DFT results

Compound	Theory	Remark	Result
Mo(111) slab with a single Ta-for-Mo substitution at 5.2 Å depth	rev-vdW-DF2	-	height of the tantalum atom over the uppermost atoms of the pristine surface -5.17 Å; shift of Ta from its lattice site 0.03 Å; closest tantalum–molybdenum contact distance 2.67 Å; Bader charge on Ta 0.51 e; maximal displacement magnitude among host atoms 0.04 Å
CoSi₂(110) slab with one Ta atom substituted at the Co site 3.8 Å below its Co/Si-terminated surface	rev-vdW-DF2	metastable, as the impurity lies lower away from the site	height of the tantalum atom over the uppermost atoms of the pristine surface -3.21 Å; shift of Ta from its lattice site 0.59 Å; closest tantalum–silicon contact distance 2.53 Å; Bader charge on Ta 0.71 e; maximal displacement magnitude among host atoms 0.85 Å